First-principles data

| Compound | Symmetry | System | Functional | Remark | Result |
|---|---|---|---|---|---|
| FeNi5B4 | C2/m, #12 | - | r2SCAN | doubtful: it includes the strain energy of another functional's geometry | energy of mixing from Fe3B2 and Ni3B2 in the Immm structure 56.54 meV/atom |
| Nb5Mo4Cu (101) | P4/mmm, #123 | d_slab = 9.4 Å | HSE06 | doubtful: it includes the strain energy of another functional's geometry | surface energy 3.04 J/m² |
| InGa7PSb7 | Cm, #8 | V_Sb (q = 0) center (site 1 of 7), 32-atom supercell, elemental reference states | HSE06 | doubtful: it includes the strain energy of another functional's geometry | defect formation energy 2.82 eV |
| Rb2VF2Br4 (101) | I4/mmm, #139 | d_slab = 11.6 Å | LDA+U | - | largest spin moment on one atom 1.041 μB |